Simulation summary

Within r²SCAN, the manganese nickel arsenide Mn3Ni12As in Im-3m, #229 is found to have a bulk modulus of 187 GPa. Within r²SCAN+rVV10, the lead platinum telluride PbPtTe in P213, #198 is found to have a bulk modulus of 98 GPa. Within r²SCAN+rVV10, AlTi7N8 in Fm-3m is found to have a bulk modulus of 298 GPa. Within r²SCAN, CaGeF6 in Fm-3m, #225 is found to have a bulk modulus of 66 GPa. Within r²SCAN+rVV10, the potassium calcium arsenide KCaAs in P4/nmm, #129 is found to have a bulk modulus of 25 GPa. Within r²SCAN, intermetallic ScZr3 in Pm-3m, #221 is found to have a bulk modulus of 80 GPa. the scandium vanadium oxide ScV2O6 in Cm, #8 was studied in r²SCAN+U, where its bulk modulus equals 47 GPa. zirconium dialuminide (ZrAl2) in Cmmm, #65 was studied in r²SCAN, where its bulk modulus equals 109 GPa. intermetallic MgPd5Hg2 in I4/mmm, #139 was studied in r²SCAN, where its bulk modulus equals 140 GPa. the yttrium gallium sulfide Y3GaS2 in Cmcm, #63 was studied in r²SCAN+rVV10, where its bulk modulus equals 91 GPa. Ga2TeS2 in Cc, #9 was studied in r²SCAN+rVV10, where its bulk modulus equals 41 GPa. tritin octafluoride (Sn3F8) in P21/c, #14 was studied in r²SCAN+rVV10, where its bulk modulus equals 32 GPa. Within r²SCAN+rVV10, ZnAg2SiTe4 in I-42m, #121 is found to have a bulk modulus of 50 GPa. the lanthanum hafnium oxide La2HfO5 in Pnma, #62 was studied in r²SCAN, where its bulk modulus equals 123 GPa. the molybdenum iridium silicide MoIrSi in Pnma, #62 was studied in r²SCAN, where its bulk modulus equals 275 GPa. Within r²SCAN+rVV10, the thallium gold oxide TlAuO2 in R-3m, #166 is found to have a bulk modulus of 116 GPa.